Relaxed structures from a DFT study of the etch step F2(g) → 2 F (together on 1 S) (F2 breaking its F-F bond) on monolayer WS2

They can include metastable forms, forms that only their symmetry keeps from distorting, and reference structures, such as a clean host or a free molecule. Many lattices were held, and may come from another functional. Learned potentials proposed many of the starting structures, and made any amorphous part.

A slab (2 F, 32 S and 16 W atoms), relaxed in r2SCAN+rVV10 with the first atom held:
50
Lattice="12.6823 0 0 -6.3411 10.9832 0 0 0 20" pbc="T T F"
S 1.585 0.915 6
S 4.765 0.915 6.001
S 7.926 0.918 6.008
S 11.088 0.916 6.001
S -0.001 3.674 5.997
S 3.172 3.674 5.995
S 6.342 3.664 6.007
S 9.511 3.664 6.008
S -1.584 6.411 6.007
S 1.586 6.414 6.006
S 4.756 6.412 6.006
S 7.926 6.41 6.008
S -3.165 9.151 6.004
S 0.002 9.156 6.008
S 3.17 9.157 6.008
S 6.339 9.152 6.005
W -0.015 1.847 7.557
W 3.186 1.847 7.554
W 6.342 1.832 7.569
W 9.511 1.832 7.569
W -1.583 4.581 7.566
W 1.586 4.58 7.564
W 4.754 4.582 7.566
W 7.927 4.579 7.569
W -3.167 7.323 7.569
W 0.001 7.325 7.568
W 3.171 7.326 7.568
W 6.339 7.324 7.57
W -4.755 10.051 7.566
W -1.584 10.072 7.568
W 1.586 10.072 7.57
W 4.756 10.072 7.568
S 1.587 0.938 9.038
S 4.756 0.919 9.131
S 7.926 0.918 9.132
S 11.095 0.918 9.13
S 0 3.67 9.13
S 3.172 3.669 9.127
S 6.34 3.664 9.13
S 9.513 3.664 9.13
S -1.583 6.408 9.13
S 1.587 6.409 9.129
S 4.754 6.408 9.13
S 7.927 6.408 9.131
S -3.163 9.149 9.131
S 0.001 9.155 9.131
S 3.171 9.156 9.13
S 6.336 9.151 9.133
F 1.617 1.38 10.827
F 1.675 2.066 12.48

A slab (2 F, 32 S and 16 W atoms), relaxed in r2SCAN+rVV10 with the first atom held:
50
Lattice="12.6823 0 0 -6.3411 10.9832 0 0 0 20" pbc="T T F"
S 1.585 0.915 6
S 4.729 0.926 5.923
S 7.914 0.914 5.881
S 11.09 0.912 5.898
S -0.001 3.669 5.897
S 3.155 3.656 5.934
S 6.314 3.674 5.895
S 9.495 3.671 5.877
S -1.59 6.419 5.881
S 1.582 6.407 5.907
S 4.743 6.414 5.915
S 7.901 6.424 5.894
S -3.193 9.171 5.923
S -0.015 9.162 5.899
S 3.169 9.155 5.907
S 6.338 9.168 5.934
W 6.342 1.838 7.449
W 9.494 1.836 7.438
W -1.599 4.589 7.438
W 7.911 4.585 7.446
W -3.177 7.317 7.449
W 3.186 1.843 7.535
W -0.042 1.855 7.479
W 1.569 4.585 7.478
W 4.741 4.586 7.478
W -0.009 7.328 7.456
W 3.159 7.329 7.473
W 6.325 7.33 7.478
W -4.759 10.048 7.534
W -1.59 10.07 7.477
W 1.576 10.073 7.456
W 4.74 10.078 7.478
S 4.813 0.922 9.032
S 7.923 0.925 9.009
S 11.048 0.933 9.021
S -0.041 3.695 9.02
S 6.342 3.667 9.02
S 9.497 3.669 8.999
S -1.595 6.405 9.009
S 1.567 6.42 9.031
S 4.742 6.415 9.039
S 7.922 6.403 9.02
S -3.148 9.099 9.032
S 0 9.152 9.025
S 3.15 9.162 9.031
S 1.589 0.913 9.072
S 3.161 3.695 9.062
S 6.307 9.144 9.062
F 2.596 0.329 10.377
F 0.751 1.403 10.439

A slab (2 F, 32 S and 16 W atoms), relaxed in r2SCAN+rVV10 with the first atom held:
50
Lattice="12.6823 0 0 -6.3411 10.9832 0 0 0 20" pbc="T T F"
S 1.585 0.915 6
S 4.751 0.917 6.005
S 7.914 0.915 6
S 11.091 0.914 6.002
S -0.005 3.672 5.995
S 3.166 3.663 6.004
S 6.336 3.663 6.004
S 9.505 3.672 5.995
S -1.591 6.412 6.003
S 1.58 6.412 6.004
S 4.751 6.41 6.006
S 7.921 6.411 6.004
S -3.176 9.157 6.005
S -0.005 9.157 6.006
S 3.163 9.152 6.005
S 6.338 9.152 6.004
W 0.008 1.846 7.557
W 3.165 1.831 7.565
W 6.335 1.832 7.566
W 9.492 1.846 7.557
W -1.59 4.58 7.563
W 1.578 4.58 7.563
W 4.75 4.578 7.566
W 7.923 4.581 7.564
W -3.176 7.325 7.566
W -0.006 7.325 7.566
W 3.163 7.323 7.568
W 6.338 7.323 7.568
W -4.762 10.072 7.567
W -1.591 10.071 7.567
W 1.581 10.071 7.567
W 4.751 10.051 7.568
S 11.092 0.938 9.041
S 1.581 0.919 9.13
S 4.75 0.918 9.128
S 7.918 0.918 9.129
S -0.004 3.67 9.129
S 3.163 3.663 9.127
S 6.337 3.663 9.127
S 9.506 3.67 9.128
S -1.59 6.408 9.127
S 1.578 6.407 9.127
S 4.751 6.407 9.128
S 7.924 6.408 9.128
S 3.158 9.149 9.132
S 6.343 9.15 9.133
S -3.175 9.155 9.128
S -0.005 9.155 9.127
F 11.151 1.393 10.828
F 11.249 2.111 12.469

A slab (2 F, 32 S and 16 W atoms), relaxed in r2SCAN+rVV10 with the first atom held:
50
Lattice="12.6823 0 0 -6.3411 10.9832 0 0 0 20" pbc="T T F"
S 1.585 0.915 6
S 6.356 3.66 5.946
S 4.773 0.903 5.954
S 7.951 0.901 5.969
S 0.015 3.647 6.007
S 3.173 3.663 5.966
S 9.543 3.658 5.968
S -1.559 6.398 5.978
S 1.603 6.404 5.986
S 4.761 6.413 5.964
S 7.953 6.409 5.952
S 0.027 9.146 5.978
S -3.156 9.152 5.973
S 3.196 9.158 6.004
S 6.35 9.162 5.994
S 11.129 0.905 6.073
W 3.202 1.828 7.521
W 6.354 1.826 7.508
W 9.5 1.845 7.55
W -1.571 4.576 7.549
W 1.602 4.576 7.55
W 4.771 4.575 7.515
W 7.944 4.579 7.507
W -3.15 7.318 7.528
W 0.019 7.319 7.544
W 3.185 7.319 7.548
W 6.366 7.307 7.518
W -1.565 10.063 7.529
W 1.6 10.067 7.549
W 0.046 1.836 7.61
W 4.782 10.035 7.606
W -4.731 10.06 7.551
S 1.673 0.913 9.106
S 4.784 0.916 9.08
S 7.907 0.923 9.09
S 11.132 0.902 9.14
S 0.022 3.689 9.136
S 3.204 3.657 9.09
S 6.358 3.66 9.067
S 9.501 3.686 9.09
S -1.573 6.411 9.103
S 1.603 6.405 9.11
S 4.783 6.392 9.088
S 7.946 6.394 9.079
S -3.14 9.142 9.098
S 3.165 9.131 9.133
S 6.392 9.086 9.103
S 0.01 9.152 9.103
F 12.134 0.313 10.45
F 10.295 1.397 10.503
